Simulation summary

Formula  Symmetry  Method  Lowest q = 0 optical phonon frequency ν_opt (minus sign if imaginary) [cm⁻¹]
orthorhombic ordered Mg1.5Zn1.5Ga  Cmcm, no. 63  PET-OMAD-S (machine-learned potential)  41.18
monoclinic tin manganese telluride (Sn2MnTe4)  C2/m, no. 12  DFT-PBEsol  44.65
tetragonal silver bismuth fluoride (AgBiF4)  I41md, no. 109  DFT (r2SCAN)  -53.16
hexagonal intermetallic YSc2Al6  P6/mmm, no. 191  DFT-PBEsol  139.0
hexagonal intermetallic La3Au2Ag3  P-62m, no. 189  DFT-PBEsol  45.20
tetragonal intermetallic Ru4CoAl5  P4/mmm, no. 123  DFT-PBEsol  87.19
tetragonal rubidium palladium hydride (Rb2PdH4)  I4/mmm, no. 139  PET-OMAD-S (machine-learned potential)  71.04
tetragonal tantalum vanadium carbide (Ta3V2C5)  I4/mmm, no. 139  DFT-PBEsol  92.81
tetragonal intermetallic Zr2Rh2In  P4/mbm, no. 127  DFT-PBEsol  76.65
ZrTa2Si2  P4/mbm  DFT-PBEsol  101.7
tetragonal strontium nickel hydride (Sr2NiH5)  I4mm, no. 107  MACE-MPA-0 (machine-learned potential)  125.7
hexagonal intermetallic Ba2Pt3Zn6  P-62m, no. 189  PET-MAD-S 1.6 (machine-learned potential)  51.83
tetragonal intermetallic HfPt2Au  P4/mmm, no. 123  DFT-PBEsol  97.55
tetragonal cobalt nickel boride (Co2NiB)  I-4, no. 82  PET-OMat-S (machine-learned potential)  69.80
cubic intermetallic Ba2ZnSn  Fm-3m, no. 225  MACE-MPA-0+D3(BJ) (machine-learned potential)  62.43
orthorhombic potassium palladium cobalt sulfide (K2Pd2CoS4)  Fmmm, no. 69  MACE-MPA-0 (machine-learned potential)  62.71